Computed values

With PBEsol, we obtain for rutile TiO2 with 1 Ti replaced by Zr in a supercell of 8 formula units ((001) film at +2% biaxial strain, space group P1, the ideal rutile cell's axes a ≤ b, single domain at 0 K and fixed strain) (remark: the same calculation in r2SCAN+rVV10 missed its lab check; functionals disagree on how polar it is; the cell is polar, so this may be a frozen ferroelectric's response; r2SCAN+rVV10 missed a lab check of how strain shifts anatase's soft mode; undoped rutile TiO2 comes out much too soft) an induced polarization along the film normal at E = 1 MV/cm (softer bias polarity) of 18.00 μC/cm² and an out-of-plane energy storage density at 1 MV/cm (softer polarity) of 8.35 J/cm³.
Calculations on the perovskite polymorph of KTaO3 (epitaxial (001) film at -1% misfit strain, P4mm symmetry, apc ≤ bpc, single-domain state at 0 K, strain held fixed) with PBEsol (remark: the same calculation in r2SCAN+rVV10 missed its lab check; functionals disagree on how polar it is; seems to include a switch that may be irreversible; the cell is polar, so this may be a frozen ferroelectric's response; r2SCAN+rVV10 missed a lab check of how strain shifts anatase's soft mode; the soft mode is very sensitive to the pseudopotentials) yield an induced polarization along the film normal at E = 1 MV/cm (softer bias polarity) of 35.82 μC/cm² and an out-of-plane energy storage density at 1 MV/cm (softer polarity) of 2.41 J/cm³.
With PBEsol, we obtain for perovskite SrTiO3 with 1 La for Sr and 1 Al for Ti in 4 formula units (lowest arrangement found, (001) film at 0% biaxial strain, space group P1, pseudocubic axes a ≤ b, single domain at 0 K and fixed strain) (remark: the same calculation in r2SCAN+rVV10 missed its lab check; for one orientation of the dopants; the cell is polar, so this may be a frozen ferroelectric's response; r2SCAN+rVV10 missed a lab check of how strain shifts anatase's soft mode; omits the quantum motion that keeps real SrTiO3 non-polar) an induced polarization along the film normal at E = 1 MV/cm (softer bias polarity) of 5.77 μC/cm² and an out-of-plane energy storage density at 1 MV/cm (softer polarity) of 2.87 J/cm³.
With LDA, we obtain for the perovskite polymorph of BaTiO3 ((001) film clamped to the lattice of SrRuO3, space group P4mm, pseudocubic axes a ≤ b, single domain at 0 K and fixed strain) (remark: the same calculation in r2SCAN+rVV10 missed its lab check; the cell is polar, so this may be a frozen ferroelectric's response; r2SCAN+rVV10 missed a lab check of how strain shifts anatase's soft mode) an induced polarization along the film normal at E = 1 MV/cm (softer bias polarity) of 2.30 μC/cm² and an out-of-plane energy storage density at 1 MV/cm (softer polarity) of 1.16 J/cm³.
Calculations on a rutile TiO2 supercell (8 formula units) containing 1 oxygen vacancy and 2 Al substituting for Ti ((110) layer lattice-matched by strain to SnO2, lowest in energy of the arrangements tried, space group P1, parent rutile cell axes with a ≤ b, single domain under constant strain at 0 K) with r2SCAN+rVV10 with PBEsol's Born charges and ε∞ (remark: this method missed its lab check; the cell is polar, so this may be a frozen ferroelectric's response; r2SCAN+rVV10 missed a lab check of how strain shifts anatase's soft mode; undoped rutile TiO2 comes out much too soft) yield an induced polarization along the film normal at E = 1 MV/cm (softer bias polarity) of 4.58 μC/cm² and an out-of-plane energy storage density at 1 MV/cm (softer polarity) of 2.22 J/cm³.
With PBEsol, we obtain for perovskite SrTiO3 with 1 Hf for Ti in 4 formula units ((001) film at +2% biaxial strain, space group P1, pseudocubic axes a ≤ b, single domain at 0 K and fixed strain) (remark: the same calculation in r2SCAN+rVV10 missed its lab check; for one orientation of the dopants; seems to include a switch that may be irreversible; the cell is polar, so this may be a frozen ferroelectric's response; r2SCAN+rVV10 missed a lab check of how strain shifts anatase's soft mode; omits the quantum motion that keeps real SrTiO3 non-polar) an induced polarization along the film normal at E = 1 MV/cm (softer bias polarity) of 23.42 μC/cm² and an out-of-plane energy storage density at 1 MV/cm (softer polarity) of 2.30 J/cm³.
Calculations on perovskite-phase SrTiO3 with Hf occupying 1 of the Ti sites in 4 formula units ((111) film clamped to the lattice of SrRuO3, space group P1, pseudocubic axes a ≤ b ≤ c, single domain at 0 K and fixed strain) with LDA (remark: the same calculation in r2SCAN+rVV10 missed its lab check; for one orientation of the dopants; seems to include a switch that may be irreversible; the cell is polar, so this may be a frozen ferroelectric's response; r2SCAN+rVV10 missed a lab check of how strain shifts anatase's soft mode; omits the quantum motion that keeps real SrTiO3 non-polar) yield an induced polarization along the film normal at E = 1 MV/cm (softer bias polarity) of 19.55 μC/cm² and an out-of-plane energy storage density at 1 MV/cm (softer polarity) of 4.54 J/cm³.
Calculations on Be-substituted rocksalt MgO (2 Be_Mg per 16-f.u. cell) (one quasi-random cell, (001) film clamped to the lattice of VN, space group P1, pseudocubic axes a ≤ b, single domain at 0 K and fixed strain) with LDA (remark: not checked against measurements; r2SCAN+rVV10 missed a lab check of how strain shifts anatase's soft mode; r2SCAN+rVV10 misses the rise in permittivity seen in real (Be,Mg)O films) yield an induced polarization along the film normal at E = 1 MV/cm (softer bias polarity) of 0.95 μC/cm² and an out-of-plane energy storage density at 1 MV/cm (softer polarity) of 0.47 J/cm³.
With r2SCAN+rVV10 with PBEsol's Born charges and ε∞, we obtain for the perovskite polymorph of SrTiO3 ((001) film clamped to the lattice of LaNiO3, space group I4cm, pseudocubic axes a ≤ b, single domain at 0 K and fixed strain) (remark: this method missed its lab check; the cell is polar, so this may be a frozen ferroelectric's response; r2SCAN+rVV10 missed a lab check of how strain shifts anatase's soft mode; omits the quantum motion that keeps real SrTiO3 non-polar) an induced polarization along the film normal at E = 1 MV/cm (softer bias polarity) of 5.05 μC/cm² and an out-of-plane energy storage density at 1 MV/cm (softer polarity) of 2.72 J/cm³.
Calculations on anatase (TiO2)_8 containing 1 substitutional Sn at Ti positions ((101) film at +2% biaxial strain, space group Cm, the ideal anatase cell's axes, single domain at 0 K and fixed strain) with PBEsol (remark: the same calculation in r2SCAN+rVV10 missed its lab check; r2SCAN+rVV10 missed a lab check of how strain shifts anatase's soft mode) yield an induced polarization along the film normal at E = 1 MV/cm (softer bias polarity) of 4.02 μC/cm² and an out-of-plane energy storage density at 1 MV/cm (softer polarity) of 2.00 J/cm³.
Calculations on a rutile TiO2 supercell (8 formula units) containing 1 oxygen vacancy and 2 Al substituting for Ti (lowest arrangement found, (100) film at 0% biaxial strain, space group Cm, the ideal rutile cell's axes, single domain at 0 K and fixed strain) with PBEsol (remark: the same calculation in r2SCAN+rVV10 missed its lab check; r2SCAN+rVV10 missed a lab check of how strain shifts anatase's soft mode; undoped rutile TiO2 comes out much too soft) yield an induced polarization along the film normal at E = 1 MV/cm (softer bias polarity) of 2.53 μC/cm² and an out-of-plane energy storage density at 1 MV/cm (softer polarity) of 1.27 J/cm³.
Calculations on rutile TiO2 with 1 Si for Ti in 8 formula units ((110) film clamped to the lattice of SnO2, space group P1, the ideal rutile cell's axes a ≤ b, single domain at 0 K and fixed strain) with LDA (remark: the same calculation in r2SCAN+rVV10 missed its lab check; for one orientation of the dopants; the cell is polar, so this may be a frozen ferroelectric's response; r2SCAN+rVV10 missed a lab check of how strain shifts anatase's soft mode; undoped rutile TiO2 comes out much too soft) yield an induced polarization along the film normal at E = 1 MV/cm (softer bias polarity) of 3.01 μC/cm² and an out-of-plane energy storage density at 1 MV/cm (softer polarity) of 1.50 J/cm³.
With r2SCAN+rVV10 with PBEsol's Born charges and ε∞, we obtain for rutile TiO2 with 2 Y for Ti and 1 O vacancy in 8 formula units (lowest arrangement found, (101) film clamped to the lattice of RuO2, space group P1, the ideal rutile cell's axes, single domain at 0 K and fixed strain) (remark: this method missed its lab check; the rutile cell is partly reconstructed; the cell is polar, so this may be a frozen ferroelectric's response; r2SCAN+rVV10 missed a lab check of how strain shifts anatase's soft mode; undoped rutile TiO2 comes out much too soft) an induced polarization along the film normal at E = 1 MV/cm (softer bias polarity) of 3.97 μC/cm² and an out-of-plane energy storage density at 1 MV/cm (softer polarity) of 1.98 J/cm³.
Calculations on rutile TiO2 with 1 Zr for Ti in 8 formula units ((101) film clamped to the lattice of MoO2, space group P1, the ideal rutile cell's axes, single domain at 0 K and fixed strain) with r2SCAN+rVV10 with PBEsol's Born charges and ε∞ (remark: this method missed its lab check; for one orientation of the dopants; the cell is polar, so this may be a frozen ferroelectric's response; r2SCAN+rVV10 missed a lab check of how strain shifts anatase's soft mode; undoped rutile TiO2 comes out much too soft) yield an induced polarization along the film normal at E = 1 MV/cm (softer bias polarity) of 12.97 μC/cm² and an out-of-plane energy storage density at 1 MV/cm (softer polarity) of 6.53 J/cm³.
With r2SCAN+rVV10 with PBEsol's Born charges and ε∞, we obtain for perovskite-phase SrTiO3 with Ba occupying 4 of the Sr sites in 8 formula units (one quasi-random cell, (001) film at -2% biaxial strain, space group P42mc, pseudocubic axes a ≤ b, single domain at 0 K and fixed strain) (remark: this method missed its lab check; for one orientation of the dopants; the cell is polar, so this may be a frozen ferroelectric's response; r2SCAN+rVV10 missed a lab check of how strain shifts anatase's soft mode; omits the quantum motion that keeps real SrTiO3 non-polar) an induced polarization along the film normal at E = 1 MV/cm (softer bias polarity) of 2.53 μC/cm² and an out-of-plane energy storage density at 1 MV/cm (softer polarity) of 1.30 J/cm³.
Calculations on a rutile TiO2 supercell (16 formula units) containing 1 oxygen vacancy and 2 Al substituting for Ti (lowest arrangement found, (110) film strained 50% of the way to the lattice of IrO2, space group Cm, the ideal rutile cell's axes a ≤ b, single domain at 0 K and fixed strain) with r2SCAN+rVV10 with PBEsol's Born charges and ε∞ (remark: this method missed its lab check; the rutile cell can't hold a distortion that may lower it; for one orientation of the dopants; the cell is polar, so this may be a frozen ferroelectric's response; r2SCAN+rVV10 missed a lab check of how strain shifts anatase's soft mode; undoped rutile TiO2 comes out much too soft) yield an induced polarization along the film normal at E = 1 MV/cm (softer bias polarity) of 6.37 μC/cm² and an out-of-plane energy storage density at 1 MV/cm (softer polarity) of 3.19 J/cm³.
Calculations on a rutile TiO2 supercell (8 formula units) containing 1 oxygen vacancy and 1 Mg substituting for Ti ((110) layer lattice-matched by strain to RuO2, lowest in energy of the arrangements tried, space group P1, parent rutile cell axes with a ≤ b, single domain under constant strain at 0 K) with LDA (remark: the same calculation in r2SCAN+rVV10 missed its lab check; for one orientation of the dopants; the cell is polar, so this may be a frozen ferroelectric's response; r2SCAN+rVV10 missed a lab check of how strain shifts anatase's soft mode; undoped rutile TiO2 comes out much too soft) yield an induced polarization along the film normal at E = 1 MV/cm (softer bias polarity) of 7.75 μC/cm² and an out-of-plane energy storage density at 1 MV/cm (softer polarity) of 3.94 J/cm³.
Calculations on a rutile TiO2 supercell (8 formula units) containing 1 oxygen vacancy and 2 Al substituting for Ti (lowest arrangement found, (110) film strained 50% of the way to the lattice of RuO2, space group Cm, the ideal rutile cell's axes a ≤ b, single domain at 0 K and fixed strain) with PBEsol (remark: the same calculation in r2SCAN+rVV10 missed its lab check; the cell is polar, so this may be a frozen ferroelectric's response; r2SCAN+rVV10 missed a lab check of how strain shifts anatase's soft mode; undoped rutile TiO2 comes out much too soft) yield an induced polarization along the film normal at E = 1 MV/cm (softer bias polarity) of 2.69 μC/cm² and an out-of-plane energy storage density at 1 MV/cm (softer polarity) of 1.37 J/cm³.
Calculations on rutile TiO2 with 1 Sn for Ti in 8 formula units ((110) film clamped to the lattice of IrO2, space group P1, the ideal rutile cell's axes a ≤ b, single domain at 0 K and fixed strain) with LDA (remark: the same calculation in r2SCAN+rVV10 missed its lab check; seems to include a switch that may be irreversible; the cell is polar, so this may be a frozen ferroelectric's response; r2SCAN+rVV10 missed a lab check of how strain shifts anatase's soft mode; undoped rutile TiO2 comes out much too soft) yield an induced polarization along the film normal at E = 1 MV/cm (softer bias polarity) of 25.73 μC/cm² and an out-of-plane energy storage density at 1 MV/cm (softer polarity) of 6.07 J/cm³.
With PBEsol, we obtain for perovskite SrTiO3 with 1 Ba for Sr in 4 formula units ((111) film at +2% biaxial strain, space group Pm, pseudocubic axes a ≤ b ≤ c, single domain at 0 K and fixed strain) (remark: the same calculation in r2SCAN+rVV10 missed its lab check; for one orientation of the dopants; the cell is polar, so this may be a frozen ferroelectric's response; r2SCAN+rVV10 missed a lab check of how strain shifts anatase's soft mode; omits the quantum motion that keeps real SrTiO3 non-polar) an induced polarization along the film normal at E = 1 MV/cm (softer bias polarity) of 6.53 μC/cm² and an out-of-plane energy storage density at 1 MV/cm (softer polarity) of 3.35 J/cm³.
With LDA, we obtain for a rutile TiO2 supercell (8 formula units) containing 1 oxygen vacancy and 1 Mg substituting for Ti ((110) layer lattice-matched by strain to IrO2, lowest in energy of the arrangements tried, space group P1, parent rutile cell axes with a ≤ b, single domain under constant strain at 0 K) (remark: the same calculation in r2SCAN+rVV10 missed its lab check; functionals disagree on whether it's polar; for one orientation of the dopants; the cell is polar, so this may be a frozen ferroelectric's response; r2SCAN+rVV10 missed a lab check of how strain shifts anatase's soft mode; undoped rutile TiO2 comes out much too soft) an induced polarization along the film normal at E = 1 MV/cm (softer bias polarity) of 5.47 μC/cm² and an out-of-plane energy storage density at 1 MV/cm (softer polarity) of 2.72 J/cm³.
Calculations on the perovskite polymorph of CaTiO3 ((001) film at -3% biaxial strain, space group Pm, pseudocubic axes a ≤ b, single domain at 0 K and fixed strain) with PBEsol (remark: the same calculation in r2SCAN+rVV10 missed its lab check; the cell is polar, so this may be a frozen ferroelectric's response; r2SCAN+rVV10 missed a lab check of how strain shifts anatase's soft mode; r2SCAN+rVV10 overestimates undoped CaTiO3's permittivity) yield an induced polarization along the film normal at E = 1 MV/cm (softer bias polarity) of 3.49 μC/cm² and an out-of-plane energy storage density at 1 MV/cm (softer polarity) of 1.77 J/cm³.
With LDA, we obtain for Be-substituted rocksalt MgO (1 Be_Mg per 16-f.u. cell) ((001) film at +1% biaxial strain, space group Cm, pseudocubic axes a ≤ b, single domain at 0 K and fixed strain) (remark: not checked against measurements; r2SCAN+rVV10 missed a lab check of how strain shifts anatase's soft mode; r2SCAN+rVV10 misses the rise in permittivity seen in real (Be,Mg)O films) an induced polarization along the film normal at E = 1 MV/cm (softer bias polarity) of 0.74 μC/cm² and an out-of-plane energy storage density at 1 MV/cm (softer polarity) of 0.37 J/cm³.
With PBEsol, we obtain for rutile TiO2 with 2 Al for Ti and 1 O vacancy in 16 formula units (lowest arrangement found, (110) film at +2% biaxial strain, space group Cm, the ideal rutile cell's axes a ≤ b, single domain at 0 K and fixed strain) (remark: the same calculation in r2SCAN+rVV10 missed its lab check; the rutile cell can't hold a distortion that may lower it; for one orientation of the dopants; the cell is polar, so this may be a frozen ferroelectric's response; r2SCAN+rVV10 missed a lab check of how strain shifts anatase's soft mode; undoped rutile TiO2 comes out much too soft) an induced polarization along the film normal at E = 1 MV/cm (softer bias polarity) of 4.52 μC/cm² and an out-of-plane energy storage density at 1 MV/cm (softer polarity) of 2.26 J/cm³.